Simulation summary

Within r²SCAN+rVV10, Al4 Li3 Si1 Sr2 (#115) (at the lattice parameters of Sr₂Zn₃Al₄Si) is found to have a density of states within about 0.2 eV of the Fermi level of 0.402 states/eV per atom.
Within r2SCAN meta-GGA, Co2 Mg1 Si2 Sr1 (#164) is found to have a density of states within about 0.2 eV of the Fermi level of 0.381 states/eV per atom, a spin polarisation near the Fermi level of 15.17 % and a largest spin moment on one atom of 0.654 μB.
Cu2 Ga1 Sr2 (#71) was studied in DFT (PBEsol), where its density of states within about 0.2 eV of the Fermi level equals 0.615 states/eV per atom, its shear modulus (Hill average) equals 19.09 GPa, its Young's modulus (Hill average) equals 48.52 GPa, its Drude plasma energy (mean over directions) equals 3.891 eV, its resistivity times mean free path, ρλ (mean over directions) equals 15.93 10⁻¹⁶ Ω m² and its Poisson's ratio (Hill average) equals 0.271.
Within HSE06 hybrid DFT, Ga3 Nb1 (#139) is found to have a density of states within about 0.2 eV of the Fermi level of 0.099 states/eV per atom.
Within HSE06 hybrid DFT, BaRh2AsP (I4mm) is found to have a density of states within about 0.2 eV of the Fermi level of 0.430 states/eV per atom.
Within PBEsol+SOC, VTaAl6 (P4/mmm) (remark: doubtful: the average over energy may be far from the value at the Fermi level itself, and can even change the other way) is found to have a density of states within about 0.2 eV of the Fermi level of 0.189 states/eV per atom.
Au3InSb2 (I4/mmm) (+3.6% shear strain between [100] and [001]) was studied in vdW-DF3-opt2, where its density of states within about 0.2 eV of the Fermi level equals 0.423 states/eV per atom.
CoGe (Pnma) (-2% biaxial strain in the (010) plane) was studied in r²SCAN+rVV10+SOC, where its density of states within about 0.2 eV of the Fermi level equals 0.773 states/eV per atom, its energy relative to the unstrained cell equals 5.831 meV/atom and its mean in-plane stress, positive in tension equals -2.989 GPa.